Computed values

- celestine (O₄SSr) (Pnma): HSE06 calculated band gap 8.03 eV